DFT results

Task: estimate the ωB97X-D3(BJ) result for gaseous RuMeCl3⁻ (doublet, anion of: trichloro(methyl)ruthenium) (remark: a ground state's spin is unsure).
Answer: θ_max(Cl–Ru–Cl) 150 °